Computed values

- Ni-site vacancy at the Al-terminated surface of the CsCl-type NiAl(111) slab, ideal bulk truncation, energetically most favorable termination: RPBE (remark: the same calculation in r2SCAN missed its lab check on pure metals' adatoms; this ideal face wouldn't be stable in equilibrium) migration barrier 1.66 eV, activation energy for diffusion (formation + migration), stoichiometric crystal at 300 °C 2.69 eV
- one H sitting in an O vacancy of amorphous In-Zn oxide having In:Zn = 1:1, charge: -1, H–In bonds: 1.70 Å and 2.28 Å, nearest O to H: 2.50 Å: r2SCAN meta-GGA (remark: a learned potential made the glass; this method's wavenumbers just missed their lab check) highest harmonic vibrational frequency of H 1858 1/cm, Bader charge of H -0.40 e
- the gas-phase dissociation GaCl3(PMe3) → GaCl2(PMe3) + Cl: B2GP-PLYP-D3(BJ)//ωB97X-D3(BJ) (remark: not checked against measurements) bond dissociation energy at 0 K 4.51 eV
- cubic carbon [Fd-3m], substitutional Cu atom (Cu_C), 1×10^20 uncharged defects per cm³, each with 3 unpaired electrons: HSE06 (partly with r2SCAN force constants) + T-matrix and Boltzmann transport (remark: the same calculation in r2SCAN missed its lab check; leaves out scattering by the defect's spin or reorientation; from a small supercell, whose images affect the defect strongly) relative reduction in κ_ph (300 K) 75 %, extra thermal resistivity at T = 300 K 1.2 m K/kW